Simulation summary

Crystal, Symmetry, System, Functional, Remark, Result
Ag2SeO3, P21/c, electrons as charge carriers, r2SCAN + SOC, -, thermoelectric power (TEP) at 600 K with doping of 1e+18 per cubic centimetre -578 uV/K; thermoelectric power (TEP) at 600 K with doping of 1e+19 per cubic centimetre -381 uV/K; thermoelectric power (TEP) at 600 K with doping of 1e+20 per cubic centimetre -193 uV/K; thermoelectric power (TEP) at 600 K with doping of 1e+21 per cubic centimetre -51 uV/K
Na3NpO4(OH)2, Fdd2, free holes, HSE06 + SOC, -, thermoelectric power (TEP) at 600 K with doping of 1e+18 per cubic centimetre 740 uV/K; thermoelectric power (TEP) at 600 K with doping of 1e+19 per cubic centimetre 542 uV/K; thermoelectric power (TEP) at 600 K with doping of 1e+20 per cubic centimetre 344 uV/K; thermoelectric power (TEP) at 600 K with doping of 1e+21 per cubic centimetre 147 uV/K
ZnGa2Te3Se, P1, free holes, r2SCAN + SOC, -, thermoelectric power (TEP) at 600 K with doping of 1e+18 per cubic centimetre 543 uV/K; thermoelectric power (TEP) at 600 K with doping of 1e+19 per cubic centimetre 350 uV/K; thermoelectric power (TEP) at 600 K with doping of 1e+20 per cubic centimetre 188 uV/K; thermoelectric power (TEP) at 600 K with doping of 1e+21 per cubic centimetre 80 uV/K
Mg3ZnO4, Pmmm, electrons as charge carriers, r2SCAN + SOC, -, thermoelectric power (TEP) at 600 K with doping of 1e+18 per cubic centimetre -444 uV/K; thermoelectric power (TEP) at 600 K with doping of 1e+19 per cubic centimetre -251 uV/K; thermoelectric power (TEP) at 600 K with doping of 1e+20 per cubic centimetre -92 uV/K
SrAgAs, P63/mmc, free holes, HSE06 + SOC, -, thermoelectric power (TEP) at 600 K with doping of 1e+18 per cubic centimetre 363 uV/K; thermoelectric power (TEP) at 600 K with doping of 1e+19 per cubic centimetre 232 uV/K; thermoelectric power (TEP) at 600 K with doping of 1e+20 per cubic centimetre 105 uV/K
CaAlH5, P21/c, free holes, r2SCAN + SOC, -, thermoelectric power (TEP) at 600 K with doping of 1e+18 per cubic centimetre 583 uV/K; thermoelectric power (TEP) at 600 K with doping of 1e+19 per cubic centimetre 386 uV/K; thermoelectric power (TEP) at 600 K with doping of 1e+20 per cubic centimetre 203 uV/K; thermoelectric power (TEP) at 600 K with doping of 1e+21 per cubic centimetre 88 uV/K
SmBi2O4I, P4/mmm, holes, hybrid DFT (HSE06), -, thermoelectric power (TEP) at 600 K with doping of 1e+18 per cubic centimetre 677 uV/K; thermoelectric power (TEP) at 600 K with doping of 1e+19 per cubic centimetre 478 uV/K; thermoelectric power (TEP) at 600 K with doping of 1e+20 per cubic centimetre 282 uV/K; thermoelectric power (TEP) at 600 K with doping of 1e+21 per cubic centimetre 110 uV/K
PrCuPb, P63/mmc, free holes, r2SCAN + SOC, "The undoped crystal's own electrons and holes change the coefficient by 10 μV/K or more up to 10²¹ per cm³ at 300 K, up to 10²¹ at 600 K and up to 10²¹ at 900 K, and the second set's often at heavier doping and lower temperature too. Those values, of which some even have their sign reversed, hang on the overlap, and on giving electrons and holes the same relaxation time. r2SCAN can close a real gap. In the DFT code and without spin-orbit coupling, HSE06 gives these bands no gap", thermoelectric power (TEP) at 600 K with doping of 1e+18 per cubic centimetre -16 uV/K; thermoelectric power (TEP) at 600 K with doping of 1e+19 per cubic centimetre -16 uV/K; thermoelectric power (TEP) at 600 K with doping of 1e+20 per cubic centimetre -15 uV/K; thermoelectric power (TEP) at 600 K with doping of 1e+21 per cubic centimetre -10 uV/K
CuGa5S8, P-42m, free holes, r2SCAN + SOC, -, thermoelectric power (TEP) at 600 K with doping of 1e+18 per cubic centimetre 755 uV/K; thermoelectric power (TEP) at 600 K with doping of 1e+19 per cubic centimetre 556 uV/K; thermoelectric power (TEP) at 600 K with doping of 1e+20 per cubic centimetre 358 uV/K; thermoelectric power (TEP) at 600 K with doping of 1e+21 per cubic centimetre 162 uV/K
C2H8NNaO6P2, P-1, electrons as charge carriers, r2SCAN + SOC, -, thermoelectric power (TEP) at 600 K with doping of 1e+18 per cubic centimetre -555 uV/K; thermoelectric power (TEP) at 600 K with doping of 1e+19 per cubic centimetre -358 uV/K; thermoelectric power (TEP) at 600 K with doping of 1e+20 per cubic centimetre -173 uV/K; thermoelectric power (TEP) at 600 K with doping of 1e+21 per cubic centimetre -40 uV/K
Rb5InPb8, R-3m, electrons as charge carriers, HSE06 + SOC, -, thermoelectric power (TEP) at 600 K with doping of 1e+18 per cubic centimetre -267 uV/K; thermoelectric power (TEP) at 600 K with doping of 1e+19 per cubic centimetre -414 uV/K; thermoelectric power (TEP) at 600 K with doping of 1e+20 per cubic centimetre -237 uV/K; thermoelectric power (TEP) at 600 K with doping of 1e+21 per cubic centimetre -56 uV/K
γ′-GaSe, -, electrons as charge carriers, HSE06 + SOC, -, thermoelectric power (TEP) at 600 K with doping of 1e+18 per cubic centimetre -405 uV/K; thermoelectric power (TEP) at 600 K with doping of 1e+19 per cubic centimetre -242 uV/K; thermoelectric power (TEP) at 600 K with doping of 1e+20 per cubic centimetre -165 uV/K; thermoelectric power (TEP) at 600 K with doping of 1e+21 per cubic centimetre -81 uV/K
Pt5AlP, P4/mmm, electrons, HSE06 + SOC, -, thermoelectric power (TEP) at 600 K with doping of 1e+18 per cubic centimetre 1 uV/K; thermoelectric power (TEP) at 600 K with doping of 1e+19 per cubic centimetre 1 uV/K; thermoelectric power (TEP) at 600 K with doping of 1e+20 per cubic centimetre 0 uV/K; thermoelectric power (TEP) at 600 K with doping of 1e+21 per cubic centimetre -7 uV/K
SnH5C2PO3, Cc, free holes, HSE06 + SOC, -, thermoelectric power (TEP) at 600 K with doping of 1e+18 per cubic centimetre 798 uV/K; thermoelectric power (TEP) at 600 K with doping of 1e+19 per cubic centimetre 600 uV/K; thermoelectric power (TEP) at 600 K with doping of 1e+20 per cubic centimetre 401 uV/K; thermoelectric power (TEP) at 600 K with doping of 1e+21 per cubic centimetre 201 uV/K
ZnInAlO4, Cmcm, electrons as charge carriers, HSE06 + SOC, -, thermoelectric power (TEP) at 600 K with doping of 1e+18 per cubic centimetre -426 uV/K; thermoelectric power (TEP) at 600 K with doping of 1e+19 per cubic centimetre -234 uV/K; thermoelectric power (TEP) at 600 K with doping of 1e+20 per cubic centimetre -81 uV/K
SrCF, C2/m, free holes, HSE06 + SOC, "The holes are so heavy that they may hop rather than move in bands, which the calculation assumes", thermoelectric power (TEP) at 600 K with doping of 1e+18 per cubic centimetre 851 uV/K; thermoelectric power (TEP) at 600 K with doping of 1e+19 per cubic centimetre 653 uV/K; thermoelectric power (TEP) at 600 K with doping of 1e+20 per cubic centimetre 454 uV/K; thermoelectric power (TEP) at 600 K with doping of 1e+21 per cubic centimetre 254 uV/K
orthorhombic Sb2S3, -, electrons as charge carriers, HSE06 + SOC, -, thermoelectric power (TEP) at 600 K with doping of 1e+18 per cubic centimetre -601 uV/K; thermoelectric power (TEP) at 600 K with doping of 1e+19 per cubic centimetre -403 uV/K; thermoelectric power (TEP) at 600 K with doping of 1e+20 per cubic centimetre -208 uV/K; thermoelectric power (TEP) at 600 K with doping of 1e+21 per cubic centimetre -44 uV/K
Ba3Co(CN)3, P63/m, electrons, r2SCAN + SOC, "The undoped crystal's own electrons and holes change the coefficient by 10 μV/K or more up to 10¹⁸ per cm³ at 600 K and up to 10¹⁹ at 900 K, and the second set's often at heavier doping and lower temperature too. Those values hang on the gap, and on giving electrons and holes the same relaxation time. r2SCAN usually makes a gap too narrow. HSE06 gives these bands a gap of 1.18 eV", thermoelectric power (TEP) at 600 K with doping of 1e+18 per cubic centimetre -570 uV/K; thermoelectric power (TEP) at 600 K with doping of 1e+19 per cubic centimetre -386 uV/K; thermoelectric power (TEP) at 600 K with doping of 1e+20 per cubic centimetre -198 uV/K; thermoelectric power (TEP) at 600 K with doping of 1e+21 per cubic centimetre -69 uV/K
Bi2TiO5, Cmc21, free holes, HSE06 + SOC, -, thermoelectric power (TEP) at 600 K with doping of 1e+18 per cubic centimetre 758 uV/K; thermoelectric power (TEP) at 600 K with doping of 1e+19 per cubic centimetre 560 uV/K; thermoelectric power (TEP) at 600 K with doping of 1e+20 per cubic centimetre 364 uV/K; thermoelectric power (TEP) at 600 K with doping of 1e+21 per cubic centimetre 182 uV/K
CsK2PdF5, P4/mbm, free holes, r2SCAN + SOC, "The holes are so heavy that they may hop rather than move in bands, which the calculation assumes", thermoelectric power (TEP) at 600 K with doping of 1e+18 per cubic centimetre 876 uV/K; thermoelectric power (TEP) at 600 K with doping of 1e+19 per cubic centimetre 677 uV/K; thermoelectric power (TEP) at 600 K with doping of 1e+20 per cubic centimetre 479 uV/K; thermoelectric power (TEP) at 600 K with doping of 1e+21 per cubic centimetre 280 uV/K
PdGeO4, C2/m, free holes, r2SCAN + SOC, -, thermoelectric power (TEP) at 600 K with doping of 1e+18 per cubic centimetre 773 uV/K; thermoelectric power (TEP) at 600 K with doping of 1e+19 per cubic centimetre 574 uV/K; thermoelectric power (TEP) at 600 K with doping of 1e+20 per cubic centimetre 377 uV/K; thermoelectric power (TEP) at 600 K with doping of 1e+21 per cubic centimetre 188 uV/K
Sr2Bi2O5, Pnma, holes, HSE06 + SOC, -, thermoelectric power (TEP) at 600 K with doping of 1e+18 per cubic centimetre 704 uV/K; thermoelectric power (TEP) at 600 K with doping of 1e+19 per cubic centimetre 505 uV/K; thermoelectric power (TEP) at 600 K with doping of 1e+20 per cubic centimetre 309 uV/K; thermoelectric power (TEP) at 600 K with doping of 1e+21 per cubic centimetre 135 uV/K
RbLi(BH4)2, Cmc21, electrons, r2SCAN + SOC, -, thermoelectric power (TEP) at 600 K with doping of 1e+18 per cubic centimetre -533 uV/K; thermoelectric power (TEP) at 600 K with doping of 1e+19 per cubic centimetre -336 uV/K; thermoelectric power (TEP) at 600 K with doping of 1e+20 per cubic centimetre -153 uV/K
TiNb2O7, Cm, free holes, r2SCAN + SOC, "The holes are so heavy that they may hop rather than move in bands, which the calculation assumes", thermoelectric power (TEP) at 600 K with doping of 1e+18 per cubic centimetre 825 uV/K; thermoelectric power (TEP) at 600 K with doping of 1e+19 per cubic centimetre 627 uV/K; thermoelectric power (TEP) at 600 K with doping of 1e+20 per cubic centimetre 428 uV/K; thermoelectric power (TEP) at 600 K with doping of 1e+21 per cubic centimetre 224 uV/K